Computed values

Crystal & Space group & Case & Theory & Remark & Result \\
\hline
wurtzite AlN & P63mc & interstitial Al, net spin 1 μB at charge 0 and 0 μB at charge -1, in a metastable form at charge -1 & r2SCAN & such values missed their lab check & lattice relaxation energy in charge state 0, starting from the relaxed structure of charge state -1 0.84 eV; Huang–Rhys factor in charge state 0, starting from the geometry of charge state -1 18; effective phonon energy at charge 0, 0/-1 configuration coordinate 39 meV; lattice relaxation energy in charge state -1, starting from the relaxed structure of charge state 0 0.71 eV; Huang–Rhys factor in charge state -1, starting from the geometry of charge state 0 15; effective phonon energy at charge -1, 0/-1 configuration coordinate 39 meV \\
germanium-I & - & nearest-neighbor $\mathrm{C_{Ge}}$–$\mathrm{H_{i}}$ pair, at the measured lattice, charge 0, spin 1/2, about C3v symmetry, nucleus: Ge with 4 Ge at 2.44 to 2.45 Å, 7.74 Å from the atom with the most spin, mean of 3 alike & DD-PBE0 on HSE06 geometries & the isotropic part lacks core polarization & ⁷³Ge isotropic HF parameter a -4.45 MHz; ⁷³Ge axial hyperfine parameter b (defined by A∥ = a + 2b) -0.44 MHz \\
pentatungsten trisilicide & I4/mcm & W5Si3-type structure, in tension along [001], other stresses relaxed & PBEsol & - & σ$_{true}$ (tension, ε = 1%) 3.41 GPa; σ$_{true}$ (tension, ε = 2.5%) 7.62 GPa; σ$_{true}$ (tension, ε = 5%) 13.4 GPa \\
aqueous H$_2$O$_2$/F⁻ oxidation of the Si-Ge bond in a Si(GeH$_3$)$_3$-GeH$_3$ cluster representing SiGe & - & 3 further explicit waters, etchant at 1 mol/L, its parts already together, multistep oxidation & ωB97M-V/SMD//B3LYP-D4 & this method missed its lab check; ωB97M-V's barriers for Ge and SiGe are far above those from measured etch rates & Gibbs free energy barrier at 25 °C (largest rise from the reactants or any preceding minimum) 118.1 kJ/mol; per-bond log10 TST rate (rate in s⁻¹) for 1 M preassociated etchant at T = 25 °C -7.9 \\
fivefold-coordinated site on ScF$_3$(100) & - & ligand transfer F* + Si(CH3)3(NMe2) → NMe2* + SiF(CH3)3, which hands NMe2 to a top Sc atom (originally bonded to 5 F), 1.62 nm² cell & rev-vdW-DF2//r²SCAN+rVV10 & not checked against measurements; the product has a lower form & E$_{rxn}$, isolated reactants to isolated products 0.77 eV; E$_{des}$(product) 1.05 eV \\
4H-carborundum & - & nearest-neighbor $\mathrm{Ge_{Si}}$–$\mathrm{V_{Si}}$ pair, on the hexagonal site of Si and the hexagonal site of Si, net spin 2 μB at charge 0 and 3 μB at charge -1, in a metastable form at charge 0 & HSE06 & the same atoms are lower as another defect; may be a broken-symmetry spin state; the pair isn't bound at some charges & configuration coordinate displacement ΔQ for the 0/-1 transition 0.67 amu^½ Å; largest atomic displacement between the 0 and -1 charge states 0.06 Å \\
zirconium & P6$_3$/mmc & B bound to a monovacancy, B next to 6 Zr, including the vacancy's formation, B taken from α-rhombohedral B & r2SCAN & not checked against measurements; a site further from the vacancy may bind it more & energy of solution ΔE$_{sol}$ (ZPE not included) 1.69 eV \\
regular Si-Si bond with added Cl near the SiO$_2$/Si(001) interface (model 2) & - & 1.9 Å into the Si from interface 1 & HISS & one site in one model; the defect moves or rebonds away from this site; its rebonding leaves an atom further out short of a bond; not checked against measurements & dissociation energy for release of a free Cl atom, defect charge q = 0 in both initial and final states 1.60 eV; Cl binding energy with respect to the isolated atom, Fermi energy at the centre of the Si band gap (positive if binding is favourable) 1.60 eV \\